Computed values

r²SCAN with HSE06 band edges run on YAM (Y4Al2O9), point defect Co_Y, 4e site at (0.28, 0.09, 0.81), most favorable growth conditions for the defect finished: formation energy ΔEf with the Fermi level at the center of the bandgap = 1.61 eV
r²SCAN with HSE06 band edges run on Sr2RhTaO6 (#87), point defect Nd_Sr, defect formation energy minimized over growth conditions (remark: further charges may be stable) finished: formation energy ΔEf with the Fermi level at the center of the bandgap = 0.55 eV
r²SCAN+rVV10 with HSE06 band edges run on Na2AuSb (#63), point defect Ca_Na, defect formation energy minimized over growth conditions (remark: further charges may be stable) finished: formation energy ΔEf with the Fermi level at the center of the bandgap = 0.08 eV
r²SCAN+rVV10 with HSE06 band edges run on chalcopyrite GaSb0.5As0.5, point defect O_Sb, defect formation energy minimized over growth conditions (remark: further charges may be stable) finished: formation energy ΔEf with the Fermi level at the center of the bandgap = 2.48 eV
r²SCAN with HSE06 band edges run on CuBO2 (#122), point defect F_O, defect formation energy minimized over growth conditions finished: formation energy ΔEf with the Fermi level at the center of the bandgap = 1.61 eV
r²SCAN with HSE06 band edges run on Ba2MgMoO6 (#225), point defect N_O, defect formation energy minimized over growth conditions finished: formation energy ΔEf with the Fermi level at the center of the bandgap = 2.05 eV
r²SCAN+rVV10 with HSE06 band edges run on AgCdInSe3 (Cm), Cd on In's site, in the growth that favours it most (remark: further charges may be stable) finished: formation energy ΔEf with the Fermi level at the center of the bandgap = 0.39 eV
r²SCAN with HSE06 band edges run on CdBe2Se3 (#43), point defect Li_Be, under growth conditions most conducive to the defect, on the 8a site at (0, 0, 0.5) (remark: further charges may be stable) finished: formation energy ΔEf with the Fermi level at the center of the bandgap = -0.71 eV
r²SCAN with HSE06 band edges run on Ba3Si4P6 (#11), point defect v_Ba, 2e site at (0.91, 0.25, 0.64), most favorable growth conditions for the defect (remark: further charges may be stable) finished: formation energy ΔEf with the Fermi level at the center of the bandgap = 0.92 eV
r²SCAN with HSE06 band edges run on post-perovskite MgGeO3 (#63), point defect Al_Mg, defect formation energy minimized over growth conditions finished: formation energy ΔEf with the Fermi level at the center of the bandgap = 0.35 eV
r²SCAN with HSE06 band edges run on BaLa2ZnS5 (I4/mcm), N on S's site, site 16l at 0.15 0.65 0.36, in the growth that favours it most finished: formation energy ΔEf with the Fermi level at the center of the bandgap = 1.81 eV
r²SCAN with HSE06 band edges run on Ba6Sc2Al4O15 (#13), point defect F_O, Wyckoff position 4g (0.32, 0.18, 0.69), chemical potential limit giving the lowest defect formation energy (remark: further charges may be stable) finished: formation energy ΔEf with the Fermi level at the center of the bandgap = -0.83 eV
r²SCAN+rVV10 with HSE06 band edges run on CdIn2GeAs4 (#121), point defect Sn_In, defect formation energy minimized over growth conditions finished: formation energy ΔEf with the Fermi level at the center of the bandgap = -0.06 eV
r²SCAN+rVV10 with HSE06 band edges run on ordered AlSb0.75As0.25 (#215), point defect O_Sb, defect formation energy minimized over growth conditions (remark: further charges may be stable) finished: formation energy ΔEf with the Fermi level at the center of the bandgap = 3.19 eV
r²SCAN+rVV10 with HSE06 band edges run on ordered InAs0.5P0.5 (#115), point defect C_As, defect formation energy minimized over growth conditions finished: formation energy ΔEf with the Fermi level at the center of the bandgap = 2.52 eV
r²SCAN+rVV10 with HSE06 band edges run on CaZn2Sb2 (#164), point defect C_Sb, defect formation energy minimized over growth conditions finished: formation energy ΔEf with the Fermi level at the center of the bandgap = 2.33 eV